Calculated properties

formula	symmetry	functional	result
Cs₂NiBrCl₆	I4/mmm	r2SCAN+U+rVV10	mean Cs Bader volume 38.8 Å3; mean Ni Bader volume 9.8 Å3; mean Br Bader volume 25.9 Å3; mean Cl Bader volume 29.8 Å3
PdAuBi4	I4/mcm	r2SCAN+rVV10	mean Pd Bader volume 19.5 Å3; mean Au Bader volume 23.7 Å3; mean Bi Bader volume 27.4 Å3
ScFeRu	Imma	r2SCAN meta-GGA	mean Sc Bader volume 11.0 Å3; mean Fe Bader volume 14.8 Å3; mean Ru Bader volume 21.0 Å3
Cs2K3TlI6	C2/m	r2SCAN+rVV10	mean Cs Bader volume 40.7 Å3; mean K Bader volume 23.4 Å3; mean Tl Bader volume 36.7 Å3; mean I Bader volume 61.5 Å3
MnPd₂As	Fm-3m	r2SCAN meta-GGA	mean Mn Bader volume 11.0 Å3; mean Pd Bader volume 16.7 Å3; mean As Bader volume 16.7 Å3
La₂Rh₆SnB	R-3m	r2SCAN meta-GGA	mean La Bader volume 21.4 Å3; mean Rh Bader volume 19.3 Å3; mean Sn Bader volume 20.5 Å3; mean B Bader volume 6.1 Å3
TaMnRuGe	F-43m	r2SCAN meta-GGA	mean Ta Bader volume 12.9 Å3; mean Mn Bader volume 11.7 Å3; mean Ru Bader volume 16.6 Å3; mean Ge Bader volume 13.9 Å3
Ca₂LaAu₂	Pmmn	r2SCAN meta-GGA	mean Ca Bader volume 16.9 Å3; mean La Bader volume 25.9 Å3; mean Au Bader volume 43.1 Å3
Sc₂FeIrGa₄	Amm2	r2SCAN meta-GGA	mean Sc Bader volume 11.4 Å3; mean Fe Bader volume 16.1 Å3; mean Ir Bader volume 23.8 Å3; mean Ga Bader volume 17.1 Å3
ScZr₂Co₃	P4/mmm	r2SCAN meta-GGA	mean Sc Bader volume 11.1 Å3; mean Zr Bader volume 14.2 Å3; mean Co Bader volume 19.4 Å3
Ba4Au3Bi	I4/mmm	r2SCAN meta-GGA	mean Ba Bader volume 28.4 Å3; mean Au Bader volume 38.0 Å3; mean Bi Bader volume 46.4 Å3
Y₈ZnTe₄S₃	R-3m	r2SCAN+rVV10	mean Y Bader volume 16.5 Å3; mean Zn Bader volume 32.4 Å3; mean Te Bader volume 38.9 Å3; mean S Bader volume 28.4 Å3
ScWC₂	R-3m	r2SCAN meta-GGA	mean Sc Bader volume 8.7 Å3; mean W Bader volume 11.4 Å3; mean C Bader volume 12.1 Å3
Cr3(PO4)4	Cccm	r2SCAN+U+rVV10	mean Cr Bader volume 7.2 Å3; mean P Bader volume 2.8 Å3; mean O Bader volume 15.1 Å3
SrNiPtGe2	I-4m2	r2SCAN meta-GGA	mean Sr Bader volume 17.8 Å3; mean Ni Bader volume 15.0 Å3; mean Pt Bader volume 23.3 Å3; mean Ge Bader volume 19.3 Å3
Zr₃Rh₂Cu	P4/mmm	r2SCAN meta-GGA	mean Zr Bader volume 14.2 Å3; mean Rh Bader volume 22.0 Å3; mean Cu Bader volume 18.6 Å3